DFT results

When YRuCu (space group C2/m) is calculated with DFT (r2SCAN), the a-axis length is 9.294 Å, the b lattice parameter is 5.148 Å and the lattice constant c is 5.081 Å. We ran DFT (r2SCAN) on a zinc-on-copper substitution (Zn$_\text{Cu}$) in La$_{3}$Cu$_{4}$Al$_{4}$ (space group #121) (1 of 12 replaced) and found that its ΔE$_{sub}$ is -0.16 eV. When the (100) surface of RhCu5 (space group Cmmm) (7.3 Å film) is calculated with hybrid DFT (HSE06) (remark: doubtful: it includes the strain energy of another functional's geometry), the E$_{surf}$ is 1.58 J/m2. We ran DFT (r2SCAN) on neutral boron in an interstitial position (B$_\text{i}$) in V$_{2}$Ru (space group #139) (cell size N$_{atoms}$ = 27) and found that its maximum host-atom displacement Δr$_{max}$ is 0.411 Å. We ran hybrid DFT (HSE06) on a (110) slab of La$_{5}$CS$_{4}$ (space group #87) (6.4 Å slab) and found that its DOS within ~0.2 eV of E$_{F}$ is 0.411 states/eV per atom. When a zinc-on-aluminum substitution (Zn$_\text{Al}$) in La$_{2}$PtAl$_{3}$ (space group #166) (1 of 12 replaced) is calculated with TM, the DOS within ~0.4 eV of E$_{F}$ is 0.591 states/eV per atom. When a neutral Pt vacancy (next to 4 Al, 4 Pd and 4 Ti) in Ti2MnPt2PdAl2 (space group P-4m2) (32-atom cell, from the pure elements) is calculated with optB88-vdW (remark: doubtful: it includes the strain energy of another functional's geometry), the E$_{f}$ is 2.04 eV. When a zinc-on-palladium substitution (Zn$_\text{Pd}$) in La$_{4}$PdAg$_{3}$ (space group #123) (1 of 4 replaced) is calculated with DFT (r2SCAN), the DOS within ~0.4 eV of E$_{F}$ is 0.890 states/eV per atom. We ran DFT (PBEsol) on RhNi$_{5}$Cu$_{6}$ (space group #10) and found that its bulk elastic modulus is 202 GPa. We ran hybrid DFT (HSE06) on a (100) slab of Zn$_{2}$SnSiAs$_{4}$ (space group #121) (11.4 Å slab) and found that its average nearest-neighbor distance ⟨d$_{NN}$⟩ is 2.434 Å, its height difference between the highest and lowest nuclei in the film is 11.43 Å and its minimum nearest-neighbour distance is 2.380 Å. When a neutral Sr-on-La antisite (site 2 of 3) in SrLa5In6 (space group Immm) (24-atom cell) is calculated with DFT (PBEsol), the DOS within ~0.4 eV of E$_{F}$ is 0.754 states/eV per atom. When neutral antisite mercury on the sulfur sublattice (Hg$_\text{S}$) (next to 3 Cd and 1 Hg) in Cd$_{7}$HgS$_{2}$Se$_{6}$ (space group #156) (cell size N$_{atoms}$ = 32) is calculated with DFT (PBEsol), the net magnetic moment of the simulation cell (spin only) is 0.089 Bohr magnetons and the maximum local spin moment is 0.009 Bohr magnetons. When Ta6CrGa (space group Pm-3) is calculated with DFT (PBEsol), the elastic stiffness c44 is 75.60 GPa, the highest zone-center phonon frequency of the computed cell is 249.7 cm⁻¹, the maximum local spin moment is 1.132 Bohr magnetons, the Poisson's ratio ν$_{H}$ in the Hill approximation is 0.298, the v$_{L}$ (polycrystal) is 4.649 km s⁻¹ and the aggregate shear-wave velocity V$_{S}$ is 2.495 km s⁻¹. We ran DFT (PBEsol) on the (100) surface of V2MoO6 (space group P42/mnm) (7.0 Å film) (remark: doubtful) and found that its workfunction is 5.70 eV. We ran HISS on a (100) slab of Ti$_{3}$TaW$_{4}$ (space group #35) (4.7 Å slab) and found that its DOS within ~0.2 eV of E$_{F}$ is 0.517 states/eV per atom. When an antimony-on-nickel substitution (Sb$_\text{Ni}$) in BaH$_{2}$Ni$_{3}$V$_{2}$O$_{10}$ (space group #166) (1 of 6 replaced) is calculated with DFT (PBEsol) (remark: not the ground state), the mean dopant–neighbour distance over the 6 closest atoms is 2.037 Å and the relative change in volume per atom is 4.231 %. When Ti7BiGa4N4 (space group Cm) (close pair) is calculated with HSE12s, the DOS within ~0.4 eV of E$_{F}$ is 0.345 states/eV per atom. When WSn$_{3}$S$_{4}$Se$_{4}$ (space group #160) is calculated with hybrid DFT (HSE06), the DOS within ~0.4 eV of E$_{F}$ is 0.335 states/eV per atom. We ran hybrid DFT (HSE06) on a (110) slab of SnSTe (space group #74) (5.5 Å slab) and found that its computed band gap E$_{g}$ is 0.65 eV. When a neutral strontium vacancy (V$_\text{Sr}$) in SrPt$_{4}$Ge$_{2}$ (space group #136) (relative to the pure elements, supercell of 28 atoms) is calculated with DFT (r2SCAN), the E$_{f}$ is 2.90 eV. When a (100) slab of Ni$_{6}$SiS$_{2}$ (space group #107) (5.2 Å slab) is calculated with DFT (r2SCAN), the E$_{surf}$ is 1.51 J/m2. When an arsenic-on-aluminum substitution (As$_\text{Al}$) in alpha-Ti$_{3}$AlC$_{2}$ (1 of 8 replaced) is calculated with r2SCAN+rVV10, the DOS within ~0.4 eV of E$_{F}$ is 0.293 states/eV per atom. When a tin-on-antimony substitution (Sn$_\text{Sb}$) (site 3 of 3) in La$_{2}$Ir$_{3}$AgSb$_{4}$ (space group #21) (1 of 12 replaced) is calculated with hybrid DFT (HSE06) (remark: doubtful: it includes the strain energy of another functional's geometry), the ΔE$_{sub}$ is 0.38 eV. We ran DFT (r2SCAN) on a (010) slab of La$_{2}$Mo$_{2}$C$_{3}$ (space group #12) (6.9 Å slab) and found that its average nearest-neighbor distance ⟨d$_{NN}$⟩ is 2.147 Å, its height difference between the highest and lowest nuclei in the film is 5.331 Å and its minimum nearest-neighbour distance is 1.965 Å.